Calculated properties

H_i near the m-HfO2(001)/a-SiO2 interface, 4.7 Å into the monoclinic HfO2 from interface 1, bonded to 1 O at charge +1, bonded to 3 Hf at charge -1 by HISS (remark: one site in one model; shallow levels aren't counted) -> stable charge state with the Fermi level at the VBM of monoclinic HfO2 1 e, lowest-energy charge state with E_F at the CBM of monoclinic HfO2 -1 e